{"compound": "otherwise H-covered Si(110)", "system": "band of the bend of SiH bonded to three Si (4 modes per cell) beside the reacting site before the step AsH3(g) → AsH2* + H* (at two bonded surface atoms (bare Ge and bare Ge)), 1.3 nm² cell", "method": "DFT (PBEsol)", "remark": "not checked against measurements; rough, from few k-points", "infrared band strength per cell, summed over the two in-plane axes [km/mol]": 1200}
{"compound": "amorphous SiO2 with a surface OH density of 4.1 nm⁻²", "system": "band of the C-C stretch of CH2 bonded to C and Si (mixed with the C-C stretch of CH3 bonded to C; rock of CH3 bonded to C; one mode per cell) at the reacting site after the step O-H* + O-Si(nPr)Cl2* → (O)2Si(nPr)Cl* + HCl (earlier: Si(nPr)Cl3 binds at O-H and loses Cl as HCl), 1.5 nm² cell", "method": "r2SCAN+rVV10", "remark": "not checked against measurements; one small patch, and a learned potential made the glass; the product may have lower forms", "infrared intensity I_⊥ (per cell, field perpendicular to the surface plane) [km/mol]": 1.0}
{"compound": "bare ruthenium (0001) substrate", "system": "band of the rock of CH3 bonded to C (mixed with the twist of CH2 bonded to C and Zn; wag of CH2 bonded to C and Zn; the 4th highest in wavenumber of 4 such; 2 modes per cell) at the reacting site before the step ZnEt* → Zn* + Et* (earlier: ZnEt2 dissociates at its bond to Et), 1.0 nm² cell", "method": "rev-vdW-DF2", "remark": "not checked against measurements", "infrared intensity I_⊥ (per cell, field perpendicular to the surface plane) [km/mol]": 0.6}
{"compound": "amorphous InGaZnO4 with a surface OH density of 6.9 nm⁻²", "system": "band of the bend of OH bonded to Ga and In (one mode per cell) at the reacting site after the step O-H* + O-SiH2(NHtBu)* → (O)2SiH2* + tBuNH2 (earlier: SiH2(NHtBu)2 binds at O-H and loses NHtBu as tBuNH2), 1.2 nm² cell", "method": "DFT (PBEsol)", "remark": "not checked against measurements; one small patch, and a learned potential made the glass; the product may have lower forms; rough, from few k-points", "infrared band strength per cell, summed over the two in-plane axes [km/mol]": 260}